When gaseous ScMe2⁺ (singlet, cation of: dimethylscandium) is calculated with ωB97X-D3(BJ), the Sc-C distance (center to ligand) is 2.083 Å and the C-Sc-C angle is 107 degrees.
We ran ωB97X-D3(BJ) on the reactant complex of the gas-phase ligand exchange Sc(MeCp)3 + AlH3 → ScH(MeCp)2 + AlH2(MeCp) (spin singlet) and found that its Sc-C distance (bond that the reaction breaks) is 2.47 Å, its Sc-C Mayer bond order (bond that the reaction breaks) is 1.01, its Al-H distance (bond that the reaction breaks) is 1.60 Å, its Al-H Mayer bond order (bond that the reaction breaks) is 0.95, its Sc-H distance (bond that the reaction forms) is 5.41 Å and its Sc-H Mayer bond order (bond that the reaction forms) is 0.00.